Calculated properties

In1 Ir1 Li2 in F-43m by RPBE (remark: not checked against measurements) -> SF, summed over both spins 25.3 Å⁻², ⟨vF⟩ 8.10 ×10⁵ m/s, density of states at the Fermi level 0.324 states/(eV atom)
tantalum in Im-3m, vacancy-mediated migration of Mo, replacing tantalum, with a tantalum-site vacancy as its partner by optB86b-vdW on r²SCAN geometries (remark: the same calculation in r2SCAN missed its lab check on differences between solutes) -> activation energy for diffusion including vacancy formation, thermal equilibrium vacancies 4.38 eV, Ea for diffusion at constant cv 1.19 eV
CCHCHCCHCHC(ads) → CCHCHCCHCC(ads) + H(ads) on the Rh(211) surface by harmonic transition-state theory on rev-vdW-DF2 (remark: this method missed its lab check on barriers) -> base-10 logarithm of the forward reaction rate constant in s⁻¹ at 200 °C 2.0, base-10 logarithm of the forward reaction rate constant in s⁻¹ at 300 °C 4.0, base-10 logarithm of the forward reaction rate constant in s⁻¹ at 400 °C 5.4, lg(k_rev/s⁻¹) at 300 °C, site-normalised, unit coverages 7.9
B2 ruthenium aluminide in Pm-3m, Sn atom occupying an Al lattice site by DFT-PBEsol (remark: not checked against measurements) -> relaxation volume 6.4 Å³, strain derivative of the formation energy under tensile biaxial strain in the (001) plane -92 meV/%, strain derivative of the defect formation energy under uniaxial tension along [100] -31 meV/%
amorphous mixed oxide of indium, gallium and zinc in the atomic proportions 2:1:1, Zn atom (bonded to 4 O; 3.22 Å from the defect) at an O vacancy holding two H (charge 0; as two H on metals; the missing O was bonded to 2 In and 2 Zn; nearest metals Zn at 2.0 Å, In at 2.1 Å, In at 2.2 Å, Zn at 2.5 Å and Zn at 3.4 Å) by LAK on r²SCAN geometries (remark: such values missed their lab check; a learned potential made the glass) -> ⁶⁷Zn quadrupole coupling constant (C_Q) 15.1 MHz
process e⁻ + GaF(OH)2 → GaF(OH)⁻ + OH (DEA, gas phase) by r²SCAN-D4//ωB97X-D3(BJ) (remark: not checked against measurements) -> thermodynamic threshold (T = 0 K) 1.75 eV
Ir(111)-(2×2) with 0.25 ML of O in fcc sites, surface Ir atom (bonded to 9 Ir, and to O of the adsorbate; 1.2 Å below the adsorbate-free surface's top heavy atom) beside intact adsorbed SiMe3(OMe), adsorbed at an areal density of 0.98/nm² by RPBE ΔSCF on r²SCAN+rVV10 geometries (remark: its lab check passed, but had no case like this; a bond of the surface opens) -> binding energy Eb of the iridium 4f7/2 level with respect to the Fermi energy after calibration to one experimental line 60.64 eV, Ir 4f7/2 BE shift from the substrate signal -0.17 eV
ordered In0.125Al0.875N in Cm, Fe atom occupying an In lattice site, ordered phase of the alloy by r²SCAN with HSE06 band edges (remark: such peaks were too low in GaN; this method missed its lab check on levels) -> emission maximum assuming radiative electron capture by a center of charge +1 3.06 eV